DFT results

bixbyite yttria, (Ge<sub>Y</sub> + N<sub>O</sub>) complex, charge +1, spin 1/2, on the Y site with 6 O at a mean 2.28 Å, about C1 symmetry, nucleus: Ge with 3 O at 1.82 to 1.83 Å and 1 N at 1.86 Å, part of the defect, 1.86 Å from the atom with the most spin | HSE06 (remark: the isotropic part lacks core polarization) | smallest-magnitude principal value of the ⁷³Ge hyperfine tensor: 23.4 MHz | intermediate-magnitude principal value of the ⁷³Ge hyperfine tensor: 23.9 MHz | ⁷³Ge A-tensor eigenvalue of largest magnitude: 25.0 MHz
diamond-cubic Ge [Fd-3m], Cr on Ge's site, at the measured lattice, charge -1, spin 3/2, about C3v symmetry, nucleus: Ge with 3 Ge at 2.43 Å and 1 Cr at 2.45 Å, 2.45 Å from the atom with the most spin | HSE06 (remark: may be spin-contaminated; sensitive to the k-mesh; the isotropic part lacks core polarization) | smallest-magnitude principal value of the ⁷³Ge hyperfine tensor: 12.1 MHz | intermediate-magnitude principal value of the ⁷³Ge hyperfine tensor: 12.1 MHz | ⁷³Ge A-tensor eigenvalue of largest magnitude: 14.1 MHz
alpha-Al2O3 [R-3c], Ge on Al's site next to Zr on Al's site, charge +1, spin 1/2, about C3 symmetry, nucleus: Ge with 3 O at 1.82 Å, part of the defect and with the most spin | HSE06 (remark: this charge is never the stable one; the isotropic part lacks core polarization) | smallest-magnitude principal value of the ⁷³Ge hyperfine tensor: -959 MHz | intermediate-magnitude principal value of the ⁷³Ge hyperfine tensor: -959 MHz | ⁷³Ge A-tensor eigenvalue of largest magnitude: -999 MHz
rutile GeO2 [P42/mnm], Ni on Ge's site, charge -1, spin 1/2, about D2h symmetry, nucleus: Ge with 6 O at 1.85 to 1.92 Å, 2.84 Å from the atom with the most spin, mean of 2 alike | HSE06 (remark: the isotropic part lacks core polarization) | smallest-magnitude principal value of the ⁷³Ge hyperfine tensor: -0.29 MHz | intermediate-magnitude principal value of the ⁷³Ge hyperfine tensor: -0.37 MHz | ⁷³Ge A-tensor eigenvalue of largest magnitude: -0.72 MHz